Computed values

Ge0.37Sb0.05Se0.58 glass; r2SCAN+rVV10 (remark: a learned potential made the glass); average Born effective charge of Ge 2.22 e; average Born effective charge of Sb 2.67 e; average Born effective charge of Se -1.65 e
amorphous Ge10Se57S33; r2SCAN+rVV10 (remark: a learned potential made the glass); average Born effective charge of Ge 2.43 e; average Born effective charge of S -0.56 e; average Born effective charge of Se -0.10 e
amorphous Si56Ba34B10 oxynitride with 25% N; r2SCAN+rVV10 (remark: a learned potential made the glass); average Born effective charge of B 1.80 e; average Born effective charge of Ba 2.65 e; average Born effective charge of N -2.15 e; average Born effective charge of O -1.88 e; average Born effective charge of Si 3.05 e
hafnium aluminum oxynitride glass (Al/(Hf+Al) = 0.41, N/(N+O) = 0.46); r2SCAN+rVV10 (remark: a learned potential made the glass); average Born effective charge of Al 2.86 e; average Born effective charge of Hf 4.68 e; average Born effective charge of N -2.97 e; average Born effective charge of O -2.45 e
Ge0.3Ga0.25Sn0.25W0.2O2.08 glass; r2SCAN+rVV10 (remark: a learned potential made the glass); average Born effective charge of Ga 3.08 e; average Born effective charge of Ge 3.48 e; average Born effective charge of O -1.86 e; average Born effective charge of Sn 4.06 e; average Born effective charge of W 5.12 e
amorphous As48Ga17Se35; r2SCAN+rVV10 (remark: a learned potential made the glass; the alloy has partly unmixed); average Born effective charge of As 0.37 e; average Born effective charge of Ga 2.57 e; average Born effective charge of Se -1.74 e
amorphous Al75Si25 oxynitride with 50% N; r2SCAN+rVV10 (remark: a learned potential made the glass); average Born effective charge of Al 2.74 e; average Born effective charge of N -2.33 e; average Born effective charge of O -2.02 e; average Born effective charge of Si 3.08 e
Nb0.54Ta0.37Hf0.09O2.46 glass; r2SCAN+rVV10 (remark: a learned potential made the glass); average Born effective charge of Hf 5.52 e; average Born effective charge of Nb 6.10 e; average Born effective charge of O -2.52 e; average Born effective charge of Ta 6.42 e
Hf0.62Si0.38O2 glass; r2SCAN+rVV10 (remark: a learned potential made the glass); average Born effective charge of Hf 4.77 e; average Born effective charge of O -2.15 e; average Born effective charge of Si 3.54 e
Zr0.57Hf0.33Nb0.1O2.05 glass; r2SCAN+rVV10 (remark: a learned potential made the glass); average Born effective charge of Hf 5.09 e; average Born effective charge of Nb 5.72 e; average Born effective charge of O -2.54 e; average Born effective charge of Zr 5.19 e
Na0.34Si0.34Al0.32O1.33 glass; r2SCAN+rVV10 (remark: a learned potential made the glass); average Born effective charge of Al 2.53 e; average Born effective charge of Na 1.07 e; average Born effective charge of O -1.64 e; average Born effective charge of Si 2.96 e
In0.85Ge0.15O1.57 glass; r2SCAN+rVV10 (remark: a learned potential made the glass); average Born effective charge of Ge 3.45 e; average Born effective charge of In 3.27 e; average Born effective charge of O -2.10 e